{"compound": "Rb4KI5", "space_group": "I4/mmm", "method": "N12", "average high-frequency dielectric constant": 2.702, "static refractive index n(0) averaged over directions": 1.644, "linear birefringence (e-ray index minus o-ray index)": 0.002}
{"compound": "BaCuAsS4", "space_group": "I-4, no. 82", "method": "PBEsol", "remark": "doubtful", "average high-frequency dielectric constant": 7.507, "static refractive index n(0) averaged over directions": 2.740}
{"compound": "YGe2TaO8", "space_group": "I-4m2, no. 119", "method": "PBEsol", "average high-frequency dielectric constant": 4.517, "static refractive index n(0) averaged over directions": 2.125, "linear birefringence (e-ray index minus o-ray index)": 0.144}
{"compound": "Zr2HfSiO8", "space_group": "I-4, no. 82", "method": "N12", "average high-frequency dielectric constant": 4.701, "static refractive index n(0) averaged over directions": 2.168, "linear birefringence (e-ray index minus o-ray index)": -0.070}
{"compound": "SrAgSbSe3", "space_group": "P2_1/m, no. 11", "method": "r2SCAN", "remark": "doubtful", "average high-frequency dielectric constant": 9.604, "static refractive index n(0) averaged over directions": 3.099}
{"compound": "Sr2TaNbN2O4", "space_group": "I4, no. 79", "method": "PBEsol", "remark": "doubtful", "average high-frequency dielectric constant": 6.407, "static refractive index n(0) averaged over directions": 2.531}
{"compound": "ZrRhAs", "space_group": "F-43m", "method": "LDA", "remark": "doubtful", "average high-frequency dielectric constant": 17.19, "static refractive index n(0) averaged over directions": 4.146}
{"compound": "BaSr3Sb2O", "space_group": "I4mm, no. 107", "method": "PBEsol", "remark": "doubtful: two programs disagree under PBEsol", "average high-frequency dielectric constant": 9.078, "static refractive index n(0) averaged over directions": 3.013}
{"compound": "NaAlPb2O6", "space_group": "R3, no. 146", "method": "PBEsol", "remark": "doubtful", "average high-frequency dielectric constant": 6.291, "static refractive index n(0) averaged over directions": 2.508}
{"compound": "Sc2TaNbO8", "space_group": "I-4, no. 82", "method": "AK13", "average high-frequency dielectric constant": 5.149, "static refractive index n(0) averaged over directions": 2.269, "linear birefringence (e-ray index minus o-ray index)": -0.120}
{"compound": "BaTa2O6", "space_group": "P-31m, no. 162", "method": "GAM", "average high-frequency dielectric constant": 3.935, "static refractive index n(0) averaged over directions": 1.984, "linear birefringence (e-ray index minus o-ray index)": -0.274}
{"compound": "Al2BP2As", "space_group": "P3m1", "method": "LDA", "remark": "doubtful", "average high-frequency dielectric constant": 9.751, "static refractive index n(0) averaged over directions": 3.123}